Calculated properties

When a defect pair of Al-site Si and the H interstitial in theta-alumina (charge +1, spin 1/2, on the Al site with 4 O at a mean 1.77 Å, about C1 symmetry, nucleus: O with 1 H at 1.41 Å and 3 Al at 1.80 to 1.94 Å, 1.41 Å from the atom with the most spin) is calculated with r²SCAN on HSE06 geometries (remark: this charge is never the stable one; the sign means little, as η is near 1), the quadrupole coupling eQVzz/h of ¹⁷O is 0.96 MHz.

We ran HSE06-D3(BJ)//r²SCAN+rVV10 on the reaction Fe(hfac)* + Cl* + Hhfac(g) → Fe(hfac)2* + HCl(g) at a top Fe atom (originally bonded to 5 Cl) on (10-14) surface of FeCl2 (1.50 nm² supercell) (remark: not checked against measurements) and found that its reaction energy of the ligand's uptake is 0.32 eV.